Y<sub>8</sub>GeTe<sub>4</sub>S<sub>3</sub> (R-3m) by HSE06 hybrid DFT => theoretical E<sub>gap</sub> 0.00 eV